DFT (r2SCAN) run on Ru4Pt2NiAl7 (P4mm), +1.2% uniaxial strain along [110] finished: mean strain normal to the load axis = -0.289 %
DFT (PBEsol) run on tetragonal CoCuAl₂ (P4/mmm) finished: heat of formation = -0.4 eV atom⁻¹
hybrid DFT (HSE06) run on GeSSe, sheet (remark: doubtful) finished: VBM depth below vacuum = 6.0 eV
PET-OMat-S (machine-learned potential) run on orthorhombic HfCoNiSi₂ (F222), ordered, space group I4̄m2 finished: volume per atom = 13 Å^3/atom